Calculated properties

1. α-quartz SiO<sub>2</sub>(10-10) with 7.6 vicinal silanols per nm², etch step (*O)2SiF2 + HCl(g) → (*O)SiClF2 + *OH (HCl breaking the Si-O back bond; once the site has reacted with 1 HF), A<sub>cell</sub> = 1.31 nm²: transition-state theory on RPBE//r²SCAN+rVV10 (remark: r2SCAN+rVV10 missed its lab check on barriers) base-10 logarithm of the reaction rate in s⁻¹ per unoccupied site, starting from the gaseous reactant at 1 Torr and 25 °C -26.2, base-10 logarithm of the reaction rate in s⁻¹ per unoccupied site, starting from the gaseous reactant at 1 Torr and 250 °C -14.1, base-10 logarithm of the reaction rate in s⁻¹ per unoccupied site, starting from the gaseous reactant at 1 Torr and 600 °C -7.6
2. dimerized Ge(100)-(2×1) with one terminal Ge-H bond per dimer atom, etch step (*Ge)2(*GeH)Ge(CH3) + HCl(g) → (*Ge)2GeCl(CH3) + *GeH2 (HCl breaking the Ge-Ge dimer bond), A<sub>cell</sub> = 1.28 nm²: transition-state theory on rev-vdW-DF2//r²SCAN+rVV10 (remark: r2SCAN+rVV10 missed its lab check on barriers) base-10 logarithm of the reaction rate in s⁻¹ per unoccupied site, starting from the gaseous reactant at 1 Torr and 25 °C -12.6, base-10 logarithm of the reaction rate in s⁻¹ per unoccupied site, starting from the gaseous reactant at 1 Torr and 250 °C -5.8, base-10 logarithm of the reaction rate in s⁻¹ per unoccupied site, starting from the gaseous reactant at 1 Torr and 600 °C -2.0, decadic logarithm of the barrier-crossing rate constant in s⁻¹ from the adsorbed state at 25 °C -6.2, decadic logarithm of the barrier-crossing rate constant in s⁻¹ from the adsorbed state at 250 °C 1.6